DFT results

crystal, symmetry, case, theory, remark, result
MgZnSe2 (magnesium zinc selenide), Pmn21, "(010) surface, MgSe-terminated, with MgSe beneath, from the bulk band edges", r2SCAN+rVV10, -, ionisation energy 6.19 eV
HgCd3Te4, P-43m, "Cd and Hg on each other's sites, charge: 0", r2SCAN+rVV10, -, energy cost of swapping two nearby atoms -0.01 eV
intermetallic V4WMo3, Pmmm, "(011) surface, VW-terminated, with VMo beneath and, on the other side, VMo-terminated, with VMo and VMo beneath", r²SCAN, -, avg. surface energy γs 3.30 J/m^2; directionally averaged mean tensile surface stress f 2.5 N/m
wolframite-type InTaO4, -, "O self-interstitial, at the allowed chemical potentials that minimize its formation energy", r2SCAN with HSE06 band edges, -, formation energy at the VBM for charge state +2 1.20 eV; formation energy at the VBM for charge state +1 1.84 eV; formation energy at the VBM for charge state 0 3.09 eV; formation energy at the VBM for charge state -1 6.25 eV; formation energy at the VBM for charge state -2 8.84 eV
CsCdP3O9, Pnma, "Cs-on-Cd antisite, at the allowed chemical potentials that minimize its formation energy", r2SCAN with HSE06 band edges, further charges may be stable, defect formation energy E^f for a mid-gap Fermi level 1.38 eV
Ba6Te3SeS2, C2/m, N on the Se site, HSE06, -, E(1+/0) - E_VBM 0.47 eV; E_CBM - E(1+/0) 1.88 eV; E(0/1−) - E_VBM 1.44 eV; E_CBM - E(0/1−) 0.91 eV
P2TeO6F2, P-3, -, r2SCAN+rVV10, -, electron affinity (EA) of a single layer 3.06 eV; vertical distance between the top and bottom atoms of a layer 6.44 Å; monolayer strain on release from the crystal -0.3 %; bulk interlayer spacing 6.82 Å; shortest distance between atoms in adjacent layers 2.98 Å
CsAgBr2 (cesium silver bromide), Cmcm, "(010) surface, Br-terminated, with Cs beneath, from the bulk band edges", HSE06, -, ionisation energy 5.47 eV
MnOF, C2/m, "(100) surface, F-terminated, with Mn2O2 beneath, from the bulk band edges", r2SCAN+U, -, electron affinity 6.03 eV
Cs2MgCl4 (cesium magnesium chloride), Pnma, "(001) surface, Cs-terminated, with 2 Cl beneath, from the bulk band edges", HSE06, -, electron affinity 0.82 eV
hexagonal delafossite AgFeO2, -, "(10-11) surface, terminated by half a layer of Fe, with O beneath", r2SCAN+U, -, μ_loc (topmost Fe atoms) 3.49 Bohr magnetons
L12 MgAg3, -, "(110) surface, MgAg-terminated, with 2 Ag beneath and, on the other side, terminated by 2 Ag, with MgAg beneath", r²SCAN, -, avg. surface energy γs 1.07 J/m^2; directionally averaged mean tensile surface stress f 0.5 N/m
Fe(SO4)F, C2/c, "(001) surface, terminated by half a layer of Fe, with O beneath, from the bulk band edges", r2SCAN+U, -, ionisation energy 9.58 eV
Y2Mn2B2C, C2/m, "(100) surface, ending in half a plane of C over Y", r²SCAN, -, surface energy 2.03 J/m^2
ATO-type AlPO4, -, "(02-21) surface, terminated by half a layer of O, with O, half a layer of O and O beneath, from the bulk band edges", r²SCAN, -, electron affinity 3.01 eV
Ge3Se4, C2/m, "(100) surface, Ge-terminated, with 2 Se beneath and, on the other side, terminated by 2 Se, with Ge beneath", r²SCAN, -, avg. surface energy γs 0.11 J/m^2; directionally averaged mean tensile surface stress f 1.0 N/m
intermetallic Mg2PdGa2, C2/m, "(20-1) surface, Mg-terminated, with MgGa beneath", r²SCAN, -, "surface relaxation Δz of the outer Mg atoms (relative to the slab center, outward positive) -0.25 Å"
SrHfSi3O9, P-6c2, interstitial H, r2SCAN with HSE06 band edges, -, E(1+/1−) - E_VBM 4.24 eV; E_CBM - E(1+/1−) 2.30 eV
Si2Te2I, P-1, -, r2SCAN+rVV10, -, E_exf per unit area 12.0 meV/Å^2; exfoliation energy E_exf 55 meV/atom; E_exf (lower-energy stacking) 12.7 meV/Å^2
InAlO3 (indium aluminum oxide), P63/mmc, "N on the O site, Wyckoff 4f, x = 1/3, y = 2/3, z = 0.09", r2SCAN with HSE06 band edges, -, E(2+/1+) - E_VBM 0.87 eV; E_CBM - E(2+/1+) 3.18 eV; E(1+/0) - E_VBM 1.14 eV; E_CBM - E(1+/0) 2.91 eV; E(0/1−) - E_VBM 1.92 eV; E_CBM - E(0/1−) 2.14 eV
sillimanite (Al2SiO5), Pnma, "Si-on-Al antisite, 4c position, (x, y, z) = (0.15, 0.25, 0.36), growth chemical potentials minimizing the defect's E_form", r2SCAN with HSE06 band edges, -, defect formation energy E^f for a mid-gap Fermi level -0.01 eV
ZnSe2O5, Pbcn, "Li on the Zn site, in equilibrium with the host's decomposition products", r2SCAN with HSE06 band edges, further charges may be stable, defect formation energy E^f for a mid-gap Fermi level -0.33 eV
LiTlS, P4/nmm, "Tl vacancy, in the growth that favours it most", r2SCAN+rVV10 with HSE06 band edges, -, defect formation energy E^f for a mid-gap Fermi level 0.53 eV
HfTe3, P21/m, dilute Ge solute, r2SCAN+rVV10, it replaces Hf, enthalpy of solution at saturation 1.40 eV; solute-induced volume change 8.1 Å³ per solute atom